Simulation summary

An O vacancy (charge +1; the missing O was bonded to 3 In and 1 Zn; nearest metals In at 2.1 Å, Zn at 2.2 Å, In at 2.6 Å, In at 3.1 Å and In at 3.3 Å) in amorphous InGaZnO4 cooled from the melt at 3 K/ps was studied in HSE06 hybrid DFT (remark: not checked against measurements; a learned potential made the glass; it may ionize in a larger cell), where its ΔE vs. the mean of the q+1 and q−1 charge states (state q never stable if ΔE > 0) equals 0.55 eV.